DFT results

Compound  Method  Remark  Result
Fm-3m Pd(110) on Fm-3m Mg2Si(111)  r2SCAN+rVV10  this method failed a lab check: work of separation  interfacial work of separation 3.47 J/m^2
film of Zn(0001) on SiC(11−20) (4H structure)  r2SCAN+rVV10  this method failed its lab check  interfacial work of separation 1.52 J/m^2; effective work of adhesion min(W_sep, 2γ_metal) 1.15 J/m^2; θc 0 degrees
film of Ag(111) on MoB(112) (α-MoB type)  r2SCAN+rVV10  -  interfacial work of separation 2.48 J/m^2; effective work of adhesion min(W_sep, 2γ_metal) 2.48 J/m^2; θc 0 degrees; film–substrate separation 2.02 angstrom
rhombohedral InSe(0001)/orthorhombic Rb2S5(001) stack  r2SCAN+rVV10  -  interfacial work of separation 0.22 J/m^2; minimum atom–atom distance between film and substrate 3.44 angstrom; interfacial dipole energy 0.18 eV
orthorhombic BiTi8O7(010)/WC-type ZrTe(10-10) stack  r2SCAN+rVV10  -  interfacial work of separation 0.72 J/m^2; minimum atom–atom distance between film and substrate 3.06 angstrom; contact potential Vc -1.29 eV
I-42d ZnGeAs2(110) on F-43m BeTe(110)  r2SCAN+rVV10  -  interfacial work of separation 1.34 J/m^2; d_min across the interface 2.21 angstrom; dipole at the interface 0.17 eV
orthorhombic Pd2B(110)/trigonal Te(10-10) stack  r2SCAN+rVV10  this method failed a lab check: work of separation  interfacial work of separation 1.23 J/m^2
tetragonal Ga2AsP(112) [zincblende (110)]/cubic SiGe(110) stack, coincidence cell 2  r2SCAN+rVV10  -  interfacial work of separation 2.47 J/m^2; d_min across the interface 2.29 angstrom; dipole at the interface -0.26 eV
β-TeO3(01-12)/orthorhombic Si2N2O(110) stack  r2SCAN+rVV10  -  interfacial work of separation 2.77 J/m^2; minimum atom–atom distance between film and substrate 1.46 angstrom; interfacial dipole energy 2.92 eV
orthorhombic RuAs2(001)/hexagonal ZnO(10-10) stack  r2SCAN+rVV10  -  interfacial work of separation 1.68 J/m^2; minimum atom–atom distance between film and substrate 1.97 angstrom; interfacial dipole energy 0.27 eV
F-43m CdTe(100) on Fm-3m RbCl(100)  r2SCAN+rVV10  -  interfacial work of separation 0.32 J/m^2; minimum atom–atom distance between film and substrate 2.74 angstrom; interfacial dipole energy 1.02 eV
orthorhombic Cs2S3(010)/monoclinic ScNbO4(110) stack  r2SCAN+rVV10  -  interfacial work of separation 0.53 J/m^2; minimum atom–atom distance between film and substrate 2.61 angstrom; interfacial dipole energy -1.54 eV
body-centered tetragonal In(101)/hexagonal TaB2(10-11) stack  r2SCAN+rVV10  -  interfacial work of separation 1.62 J/m^2; minimum atom–atom distance between film and substrate 2.44 angstrom; contact potential Vc -0.49 eV
monoclinic Y2SiO5(10-1)/trigonal Pr2O2S(0001) stack  r2SCAN+rVV10  -  interfacial work of separation 1.03 J/m^2; minimum atom–atom distance between film and substrate 2.20 angstrom; interfacial dipole energy 0.73 eV
P63/mmc La(0001) on Pbcm PbO(100)  r2SCAN+rVV10  this method failed a lab check: work of separation  interfacial work of separation 0.77 J/m^2
film of Ni(001) on WO3(010) (monoclinic tungsten trioxide type)  r2SCAN+rVV10  this method failed a lab check: a work of adhesion's change between two substrates  interfacial work of separation 1.12 J/m^2; effective work of adhesion min(W_sep, 2γ_metal) 1.12 J/m^2; θc 128 degrees